Calculated properties

W3Ta3SiGe2 [P-6] by PET-OMat-S (machine-learned potential) -> transverse speed of sound in a polycrystal 2.700 km/s, elastic Debye temperature 355.8 K
Ti4Ru6Bi2SbAs [Cm] by PET-OMAD-S+D3(BJ) (machine-learned potential) -> transverse speed of sound in a polycrystal 2.774 km/s, elastic Debye temperature 366.2 K
Pd4Ba8Te3S [C2/m] by PET-OMAD-S+D3(BJ) (machine-learned potential) -> transverse speed of sound in a polycrystal 1.707 km/s, elastic Debye temperature 173.6 K
Cd3PbSeS3 [Cm] by GGA-PBEsol -> transverse speed of sound in a polycrystal 1.487 km/s, elastic Debye temperature 167.9 K, hole mass (harmonic mean over directions) 0.726 m_e
Al2MgSe3S [Cm] by PET-OMat-S+D3(BJ) (machine-learned potential) -> transverse speed of sound in a polycrystal 2.437 km/s, elastic Debye temperature 282.1 K
IrCs4S3O [P1] by SevenNet-0 (machine-learned potential) (remark: not the ground state) -> transverse speed of sound in a polycrystal 1.159 km/s, elastic Debye temperature 118.9 K
Lu2Sc4Al2N (lutetium scandium aluminum nitride) [I4/mmm] by PET-OMAD-S (machine-learned potential) -> transverse speed of sound in a polycrystal 2.908 km/s, elastic Debye temperature 354.9 K
NiRu3Zr2SiGe2 [Pm] by GGA-PBEsol -> transverse speed of sound in a polycrystal 2.620 km/s, elastic Debye temperature 355.2 K
Cu4Zn2Ge2S4TeSe3 [P1] by PET-OMAD-S (machine-learned potential) -> transverse speed of sound in a polycrystal 2.338 km/s, elastic Debye temperature 286.0 K
Ru4Pd2Ni2Si7Ge [Cm] by PET-OMat-S (machine-learned potential) -> transverse speed of sound in a polycrystal 3.259 km/s, elastic Debye temperature 451.5 K
Zn4Hg2Cd2Se5S3 [Pm] by Stillinger-Weber (force field) -> transverse speed of sound in a polycrystal 2.227 km/s, elastic Debye temperature 256.7 K
Sc2LuMg3N3O3 [C2/m] by SevenNet-l3i5 (machine-learned potential) -> transverse speed of sound in a polycrystal 4.629 km/s, elastic Debye temperature 682.2 K
HfTiZr6Pd4 intermetallic [I4mm] by HSE -> transverse speed of sound in a polycrystal 2.513 km/s, elastic Debye temperature 311.6 K
CuGa3Os4La2C2 [I4mm] by GGA-PBEsol -> transverse speed of sound in a polycrystal 3.119 km/s, elastic Debye temperature 412.3 K
CdZn2Au6Mg3Ba3 [C2] by SevenNet-l3i5 (machine-learned potential) -> transverse speed of sound in a polycrystal 1.155 km/s, elastic Debye temperature 131.6 K
PtRhNiAl3 intermetallic [I4/mmm] by GGA-PBEsol -> transverse speed of sound in a polycrystal 2.962 km/s, elastic Debye temperature 419.4 K
Cd4ZnSeSTe3 [Cm] by Stillinger-Weber (force field) -> transverse speed of sound in a polycrystal 2.068 km/s, elastic Debye temperature 222.5 K
Pt2AgAuGa4 intermetallic [Pm] by r²SCAN -> transverse speed of sound in a polycrystal 1.839 km/s, elastic Debye temperature 240.4 K
Bi2Sr2O2S3 [C2/m] by GGA-PBEsol -> transverse speed of sound in a polycrystal 2.045 km/s, elastic Debye temperature 241.7 K
Al3GaTeSeS2 [Pm] by r²SCAN -> transverse speed of sound in a polycrystal 2.293 km/s, elastic Debye temperature 256.9 K
PbSbO2I [P2_1/m] by GGA-PBEsol -> transverse speed of sound in a polycrystal 1.187 km/s, elastic Debye temperature 139.0 K
PdPt5AlIn intermetallic [Immm] by SevenNet-0 (machine-learned potential) -> transverse speed of sound in a polycrystal 1.738 km/s, elastic Debye temperature 232.7 K
Ta8Ni3Pt intermetallic [P422] by PET-OMat-S (machine-learned potential) -> transverse speed of sound in a polycrystal 2.278 km/s, elastic Debye temperature 300.7 K
Y4Si3GeO14 [P2_1] by SevenNet-0+D3(BJ) (machine-learned potential) -> transverse speed of sound in a polycrystal 3.664 km/s, elastic Debye temperature 525.7 K
BaCaRu2O6 (barium calcium ruthenium oxide) [Pmn2_1] by SevenNet-0 (machine-learned potential) -> transverse speed of sound in a polycrystal 2.780 km/s, elastic Debye temperature 398.8 K
FeCrNa6Si2C2O14 [Pm] by PET-OMat-S+D3(BJ) (machine-learned potential) (remark: not the ground state) -> transverse speed of sound in a polycrystal 3.253 km/s, elastic Debye temperature 478.0 K
Ti3VFe4 intermetallic [P4/mmm] by GGA-PBEsol -> transverse speed of sound in a polycrystal 3.606 km/s, elastic Debye temperature 522.6 K
Bi3Ac2Li4Rb2Sb [Cm] by SevenNet-l3i5 (machine-learned potential) -> transverse speed of sound in a polycrystal 1.208 km/s, elastic Debye temperature 122.8 K
MgZn3Ag2F10 (magnesium zinc silver fluoride) [Cm] by PET-MAD-S 1.6 (machine-learned potential) -> transverse speed of sound in a polycrystal 2.087 km/s, elastic Debye temperature 299.7 K
Ti3Fe5RuSiGe2 [Cm] by PET-OMat-S+D3(BJ) (machine-learned potential) -> transverse speed of sound in a polycrystal 4.159 km/s, elastic Debye temperature 602.7 K
BaSr2CaS4 (barium strontium calcium sulfide) [Cmmm] by WC -> transverse speed of sound in a polycrystal 2.991 km/s, elastic Debye temperature 329.5 K
SnMg4Te4Se [Cm] by PET-OMat-S (machine-learned potential) -> transverse speed of sound in a polycrystal 1.343 km/s, elastic Debye temperature 138.4 K